DFT results

r2SCAN gives monazite-type CaSeO4 in P21/c an electron effective mass m* of 0.58 m0.